## rhombohedral H1 S2 Ta1 (R3m, no. 160)
DD-r2SCANH results
theoretical widest gap near the Fermi level: 2.807 eV
theoretical gap between filled and empty levels: 2.807 eV